DFT results

amorphous InGaZnO$_4$ with 6.9 × 10¹⁴ OH groups/cm², reaction O-H* + Sn(iPr)(NMe2)3 → O-Sn(iPr)(NMe2)2* + HNMe2 (first ligand exchange), cell area 1.16 nm² by HSE06-D3(BJ)//r²SCAN+rVV10 (remark: not checked against measurements; one patch of a glass that a learned potential made) => reactant E$_{ad}$ (negative for exothermic adsorption) -1.65 eV, ΔE$_{rxn}$ (separated reactants → separated products) -1.60 eV, final-state energy with the by-product desorbed, referenced to the isolated reactants (best site found) -2.14 eV, reaction energy from isolated reactants to adsorbed products (before desorption) -2.19 eV, energy change on desorption of the product molecule (adsorbed → gas) 0.59 eV
H-passivated Si(100)-2×1 (one H on every dimer atom) after H-to-I exchange at an areal density of 1.7 nm⁻², recoil ejection of I from the surface, momentum imparted along the outward normal to the topmost atom, I, held to the surface by 1 I-Si bond, 1.18 nm² surface cell at 0 K by r²SCAN molecular dynamics (remark: this method missed its lab check on differences between elements' cohesive energies) => energy threshold for recoil-induced ejection (E$_{thr}$) 4.15 eV, threshold recoil energy divided by the unrelaxed removal energy 1.35